First-principles data

formula	symmetry	theory	remark	formation energy [eV per atom]
Al3Ge	Pm-3m	RPA@r2SCAN	-	0.15
TaZn2Sb	I-4m2	MACE-MPA-0 (machine-learned potential)	-	0.07
cubic Ba2LuFeO6	Fm-3m	LAK	not the ground state	-2.76
rhombohedral Ti2GeO	R3m	r2SCAN+D3(BJ)	-	-1.49
monoclinic Cd3SbBrCl2	Pm	MACE-MPA-0 (machine-learned potential)	-	-0.72
orthorhombic CaHfNb2B8	Immm	BEEF-vdW	-	-0.71
Cd2PtO4	Pbam	hybrid DFT (HSE06)	-	-0.89
monoclinic LuSc3C2F4	Cm	r2SCAN+SOC	doubtful: it includes the strain energy of another functional's geometry	-2.69
cubic SnNiSb	F-43m	DFT-LDA	-	-0.01
SnSiP2	Cm	HSE06+D3(BJ)	doubtful: it includes the strain energy of another functional's geometry	-0.01
rhombohedral HgSnS2	R-3m	DFT-LDA	doubtful: it includes the strain energy of another functional's geometry	-0.35
MAX-phase V2CGe	-	BLYP	-	-0.47